Computed values

## (001)-oriented TaZrO₄ surface (P2₁/c, #14), 5.3 Å thick layer
MACE-MPA-0 (machine-learned potential) results
surface energy γ: 0.75 J m-2

## NbScGe (I4/mmm, #139)
PBEsol results
formation enthalpy: -0.69 eV/atom

## CdO, thin (101)-oriented layer, thickness of about 10 Å, with substitution of the outermost Cd by Zn
LDA results
ionization potential: 6.09 eV

## (110)-oriented AgAuMn surface (I4mm, #107), 11.8 Å thick layer
r²SCAN results
remark: doubtful
DOS within ~0.2 eV of EF: 0.387 states/eV per atom